Computed values

Within r2SCAN+rVV10, an inhibitor layer of chlorotrimethylsilane (bound by SiMe3Cl → SiC3H9* + Cl*) on clean Mo(110) (1.54 nm² cell) (remark: this method missed its lab check on layers' densities and losses; its electronic state is in doubt) is found to have a differential reaction energy per molecule between coverages of 0 and 0.7 nm⁻² of -2.66 eV, a differential reaction energy per molecule between coverages of 0.7 and 1.3 nm⁻² of -2.74 eV, a differential reaction energy per molecule between coverages of 1.3 and 2 nm⁻² of -2.56 eV and a differential reaction energy per molecule between coverages of 2 and 2.6 nm⁻² of -1.13 eV.
Within PBEsol, polar orthorhombic (Pca21) ZrO2 with Al on 6.25% of the cation sites and compensating vacancies on 1.56% of the O sites ((001) film at +2% biaxial strain, one quasi-random Zr30Al2O63 cell, single domain, axis 1 the long one and 3 along the polarization as counted from fluorite) (remark: not checked against measurements) is found to have an elastic stiffness C44 of 63 GPa, an elastic stiffness C55 of 31 GPa and an elastic stiffness C66 of 68 GPa.
The reaction MoOF4 → MoOF3* + F* on a-Si3N4 with 4.3 NH2/nm² and 4.3 NH/nm² (1.16 nm² cell) was studied in HSE06-D3(BJ)//r2SCAN+rVV10 (remark: r2SCAN+rVV10 missed its lab check on barriers; an electron probably moves on adsorption; its edge-sharing tetrahedra may be unusually reactive; one patch of a glass that a learned potential made; the slab has a lower form), where its transition-state energy relative to the adsorbed state equals 1.20 eV.
The metal atom (of those within 4 Å) whose 1s level changes most at an O vacancy (charge +2) in amorphous indium-zinc oxide (1:1 In:Zn) was studied in LAK on r2SCAN geometries (remark: such values missed their lab check, which had only other elements; a learned potential made the glass; some sites aren't minima in HSE06; some sites include a lasting rearrangement of the glass), where its mean abs(C_Q) of ¹¹⁵In over 7 sites where the atom is In equals 260 MHz, its smallest absolute ¹¹⁵In quadrupole coupling constant C_Q among 7 sites where the atom is In equals 174 MHz, its magnitude of the ¹¹⁵In NQCC C_Q, highest of 7 In-occupied sites equals 393 MHz and its 1σ spread in the magnitude of C_Q(¹¹⁵In) across 7 In sites equals 77 MHz.
A Ga atom (bonded to 4 O; 3.49 Å from the defect) at interstitial H (charge -1; as a hydroxyl; nearest metals Ga at 2.5 Å, In at 2.7 Å, In at 3.0 Å, In at 3.0 Å and In at 3.3 Å) in amorphous In-Ga-Zn oxide (In:Ga:Zn = 3:1:1) was studied in HSE06 on r2SCAN geometries (remark: such values missed their lab check; a learned potential made the glass; it may ionize in a larger cell; metals trap two of the electrons, and in HSE06 such forms are almost never as stable as charge +1; includes a lasting rearrangement of the glass), where its ⁷¹Ga NMR quadrupolar coupling parameter C_Q equals 13.1 MHz.
Within HSE06, the Ge(i) defect in Si (silicon) (charge +1, spin 1/2, about C3v symmetry, nucleus: Si with 4 Si at 2.35 to 2.36 Å, 5.76 Å from the atom with the most spin, mean of 3 alike) (remark: this charge is never the stable one; probably depends on the cell's size; the isotropic part lacks core polarization) is found to have a ²⁹Si A-tensor principal component of least magnitude of -25.5 MHz, a median-magnitude eigenvalue of A(²⁹Si) of -25.6 MHz and a ²⁹Si principal hyperfine coupling constant of largest magnitude of -25.9 MHz.
baddeleyite-type (P21/c) Hf0.5Zr0.5O2 with 3.12% of O sites left empty and no charge compensation of the vacancies (stress-free, one quasi-random Hf16Zr16O62 cell) was studied in LDA (remark: not checked against measurements), where its average clamped static dielectric constant equals 18.9, its orientationally averaged ε_∞ equals 5.71, its lowest principal clamped static permittivity ε^S equals 15.5, its intermediate principal value of the clamped static dielectric tensor equals 19.4 and its maximum principal value of the clamped static dielectric tensor (constant strain) equals 21.9.
Within PBE0-D3(BJ), the gas-phase reaction Ti(tBu)(OMe)3 → TiH(OMe)3 + Me2C=CH2 (remark: not checked against measurements) is found to have a single-step enthalpy barrier at 298 K of 152.6 kJ/mol and a ΔS^‡ for one step at 298 K, 1 bar of -10 J/(mol K).